Calculated properties

[r²SCAN+U] CaMnTi(PO₄)₃ (Cc): B_0 = 126 GPa
[r²SCAN] PbPdF₄ (I4/mcm): B_0 = 75 GPa
[r²SCAN] Sr₅AgGa₂ (I4/mcm): B_0 = 24 GPa
[r²SCAN] NbV₂Fe₃ (P4/mmm): B_0 = 131 GPa
[r²SCAN] SrPd₃Zn₂ (P6/mmm): B_0 = 104 GPa
[r²SCAN] LaY₂Rh (Pnma): B_0 = 51 GPa
[r²SCAN] Er₂Mo₂C₃ (C2/m): B_0 = 172 GPa
[r²SCAN] KNb₄O₅F (P4/mmm): B_0 = 161 GPa
[r²SCAN] La₂Ir₄Ga₃Sn (P4̄m2): B_0 = 141 GPa
[r²SCAN] Ca₄BiAsO (I4mm): B_0 = 51 GPa
[r²SCAN] YFe2Al10 (Cmcm): B_0 = 102 GPa
[r²SCAN] Li3PS4 (Pmn21): B_0 = 34 GPa